DFT results

Compound, Space group, Case, Method, Remark, E_surf [J/m^2], observed
ZnSiSb2(11-20) surface, R3m, 4.3 Å slab, r2SCAN+SOC, doubtful: it includes the strain energy of another functional's geometry, 0.41, -
ordered Sc0.6Ga0.4N(100) surface, C2/m, 9.0 Å slab, r2SCAN, doubtful: it includes the strain energy of another functional's geometry, 2.84, -
Ti2CN(11-20) surface, R-3m, 9.1 Å slab, PBE, -, 3.16, -
Ni2AlAs(010) surface, Pmc21, 5.6 Å slab, MACE-MPA-0 (machine-learned potential), -, 0.76, -
low cristobalite (silica), -, "(001) face, 8.8 Å slab", r2SCAN, doubtful: it includes the strain energy of another functional's geometry, 2.20, SiO2 (phase not stated): mean surface energy = 0.307 J/m² (silica)
CaAl2Si2(11-20) surface, P-3m1, 6.2 Å slab, PBE, -, 0.93, -
TaAs, I41md, "(100) surface, 6.9 Å film", PBEsol, -, 2.49, -
AuAgI2(11-20) surface, R3m, 9.1 Å slab, PBEsol, "doubtful: the cells may differ in a second way, such as a distortion that only some of them made, so their differences needn't come from the stated change", -0.03, -